Calculated properties

When the (001) TlBaVO₄ surface (Pnma) (top layer Ba, then 2 O, from the bulk band edges) is calculated with r2SCAN meta-GGA, the EA is 0.93 eV.

When the (100) HgCdTe₂ surface (P4̄m2) (top layer CdTe, then HgTe, from the bulk band edges) is calculated with HSE06 hybrid DFT, the EA is 4.70 eV.

We ran HSE06 hybrid DFT on the (110) tetragonal perovskite TiSnO₃ surface (top layer a half layer of O, then TiSnO, from the bulk band edges) and found that its EA is 3.74 eV.

We ran r²SCAN+rVV10 on the (101̄1) surface of AgCSO₃F₃ (AgOTf) (R3̄) (top layer F, then AgO, from the bulk band edges) and found that its EA is 3.33 eV.

When the (0001) Ca₄MnF₁₀ surface (R3̄m) (top layer F, then Ca, F, F, Ca, F and F, from the bulk band edges) is calculated with r²SCAN+U, the EA is 1.18 eV.

We ran r2SCAN meta-GGA on the (110) surface of Pb2MgTeO6 (Fm-3m) (ending in 2 O over Pb2MgTeO2, from the bulk band edges) and found that its EA is 3.16 eV.

We ran r2SCAN meta-GGA on the (001) ScWN₃ surface (P2₁/m) (top layer N, then W, from the bulk band edges) and found that its EA is 4.41 eV.

We ran HSE06 hybrid DFT on the (100) CdAl₄O₇ surface (C2/c) (top layer a half layer of CdO, then AlO₂, from the bulk band edges) and found that its EA is 2.73 eV.